| formula | space group | system | functional | vacuum work function [eV] |
|---|---|---|---|---|
| AgMnSe2 (silver manganese selenide) | P-3m1, trigonal | (10-10) facet, 6.5 Å film | DFT-PBEsol | 5.16 |